Bi₂In₄S₉(101) on In₆S₇(101) by r2SCAN+rVV10 => work of separation 0.50 J m⁻², shortest film–substrate distance 2.64 Å, interfacial dipole energy -0.65 eV
ScSi/Ge(110) by r²SCAN => γ_int 0.23 J m⁻²